First-principles data

We ran r2SCAN-D4//PBE0-D3(BJ) on the gas-phase reaction Si(allyl)Me3 → SiMe3 + allyl (remark: not checked against measurements) and found that its bond dissociation enthalpy (BDE) at 298 K is 282.5 kJ/mol.
When a parallel bilayer of WSe2 sliding from AbA BcB to AbA CaC stacking (at +4% biaxial strain, sites lettered from the bottom, anions in capitals) is calculated with rev-vdW-DF2 (remark: not checked against measurements; sensitive to the choice of valence shells), the interlayer binding energy E_b is 21.76 meV Å⁻², the sliding activation barrier E_a is 19.42 meV per unit cell, the sliding energy barrier per unit area is 1.905 meV Å⁻² and the peak shear stress between the layers is 488 MPa.